Computed values

Calculations on Fe5Al2C3 (R-3m) with SevenNet-l3i5 (machine-learned potential) yield a single-crystal elastic constant C44 of 63.75 GPa, a ν_VRH of 0.359, a v_L (polycrystal) of 6.488 km s⁻¹, a polycrystalline shear wave velocity of 3.046 km s⁻¹ and an elastic-constant Debye temperature T_D of 472.9 K. With MACE-MPA-0 (machine-learned potential), we obtain for CaMgAuSi2 (I-4m2) (in the SrMgAuSi2 lattice) a single-crystal elastic constant C44 of 28.59 GPa, a ν_VRH of 0.266, a v_L (polycrystal) of 4.232 km s⁻¹, a polycrystalline shear wave velocity of 2.389 km s⁻¹ and an elastic-constant Debye temperature T_D of 287.8 K. With rev-vdW-DF2, we obtain for ordered TiS0.8Se1.2 (Cm) (Cm-ordered, unlike-pair fraction 50%) an E_f of -1.28 eV/atom. With r2SCAN meta-GGA, we obtain for Ir12Co2Ni (I4/m) (biaxial ε_∥ = +1.6%, (001) plane) a calculated band gap of 0.00 eV. Calculations on B2 NiMn (Pm-3m) (+2% uniaxial strain along [001]) with HSE06 hybrid DFT yield a calculated band gap of 0.00 eV. Experimentally, unstrained NiMn (L1_0, P4/mmm) has a band gap of 0 eV (a metal, no gap). Calculations on Sc4ZnCdGa2 (P4/mmm) with SevenNet-0 (machine-learned potential) yield a G_VRH of 10.61 GPa, a polycrystalline Young's modulus (Hill) of 30.34 GPa, a single-crystal elastic constant C11 of 94.31 GPa, a single-crystal elastic constant C12 of 54.90 GPa, a single-crystal elastic constant C13 of 68.36 GPa and a single-crystal elastic constant C33 of 74.98 GPa. With SevenNet-0 (machine-learned potential), we obtain for FePt2Ni8 (C2/m) a cell volume per atom of 11.8 Å³/atom. With r2SCAN meta-GGA, we obtain for Ga4SnSb2Te (Fmm2) (I-42m order) a cell length a of 8.711 Å, a b lattice parameter of 8.716 Å, a lattice parameter c of 12.39 Å, a volumetric mass density of 5.429 g/cm^3 and a mean NN distance of 2.645 Å.